Calculated properties

According to HISS, a Ge vacancy near the interface of HfO2 on Ge(001) (3.2 Å into the Ge from interface 1, the upper (001) face of Ge against HfO2, at a site bonded to 4 Ge) (remark: one site in one model; one charge is only metastable; includes a wider rearrangement of the stack; an unsure charge correction; the same calculation in HSE06 missed its lab check) has a +1/0 CTL with respect to the VBM of Ge of 1.28 eV.

According to HISS, a Ge dangling bond (backed by three O) with added O near the interface of GeO2 on Ge(001) (in the amorphous GeO2, 3.6 Å away from interface 2) (remark: one site in one model; a lower structure may be missing; the passivant also bonds to other atoms; its rebonding leaves an atom further out short of a bond; the same calculation in HSE06 missed its lab check) has a +1/0 CTL with respect to the VBM of Ge of 0.39 eV and a 0/-1 CTL with respect to the VBM of Ge of 0.68 eV.

According to DFT-HSE06, interstitial H near the Al2O3/Ge(001) interface (Al2O3 on the lower Ge(001) face, interface 2, 7.0 Å into the Ge, bonded to 2 Ge for q = +1, to 1 Ge for q = -1) (remark: one site in one model; a metastable level; this method missed its lab check) has a +1/0 CTL with respect to the VBM of Ge of 0.55 eV, a trap level depth Ec − Et for the +1/0 transition, relative to Ec of germanium of 0.11 eV, a (+1/0) charge transition level above the VBM of amorphous Al2O3 of 2.81 eV, an Ec − E(+1/0), amorphous Al2O3 of 2.63 eV, a 0/-1 CTL with respect to the VBM of Ge of 0.08 eV and a trap level depth Ec − Et for the 0/-1 transition, relative to Ec of germanium of 0.58 eV.